Calculated properties

RPA on RPBE's orbitals, for r²SCAN+D4's lowest face run on 1T-titanium(IV) telluride (P-3m1) finished: RPA surface energy = 0.19 J m⁻²
r2SCAN run on HfNiRh2 (P4/mmm), (111) surface finished: ΔE_H2O* (r2SCAN) = -0.86 eV, ΔE_NH3* (r2SCAN) = -1.11 eV, ΔEad(H2O) − ΔEad(NH3) from DFT with r²SCAN = 0.243 eV
r2SCAN run on rhombohedral Nb2VC2 (R-3m) finished: incompressibility = 247 GPa
HSEsol run on tetragonal TlAg3Cu4Al8Te16 (I-4) finished: net magnetic moment μ = 0.00 μ_B/atom